gaseous ZnCl2(SMe2), name: dichloro(dimethyl sulfide)zinc by ωB97M-V//ωB97X-D3(BJ) (remark: not checked against measurements) => vertical ionisation energy (VIE) 9.96 eV, first adiabatic ionization energy (cation fragmented but still loosely held together) 8.96 eV, adiabatic electron affinity Eea 0.64 eV, anion vertical detachment energy 1.84 eV
gaseous YCl2(PH3), name: dichloro(phosphine)yttrium by ωB97M-V//ωB97X-D3(BJ) (remark: not checked against measurements) => adiabatic ionisation energy 5.55 eV